Calculated properties

Compound	Symmetry	Theory	Remark	Mixing enthalpy with respect to P4/mmm BaCa4Zn and P4/mmm BaCa4Cd [meV/atom]
Ba2Ca8ZnCd	I4/mmm	LDA	doubtful: it includes the strain energy of another functional's geometry	3.256